Computed values

We ran GGA-PBEsol on the band of the O-H stretch of OH bonded to Hf (the 3rd highest in wavenumber of 3 such; one mode per cell) at the reacting site before the step Hf-O-H* + ZnEt2 → Hf-O-ZnEt* + C2H6 (earlier: HfCl4 binds at O-H and loses Cl as HCl, then H2O replaces the grafted group's Cl with OH, releasing HCl (three times)) on OH-terminated α-cristobalite SiO2(101) with 4.9 single Si-OH groups per nm² (1.6 nm² cell) and found that its average length of the bonds undergoing the stretching vibration is 0.973 Å.

We ran rev-vdW-DF2 on the band of the As-H stretch of AsH2 bonded to Ge (one mode per cell) at the reacting site after the step AsH3(g) → AsH2* + H* (at two bonded surface atoms (bare Ge and bare Ge)) on (110)-oriented silicon with hydrogen surface termination outside the reaction site (1.3 nm² cell) (remark: the product may have lower forms) and found that its average length of the bonds undergoing the stretching vibration is 1.530 Å.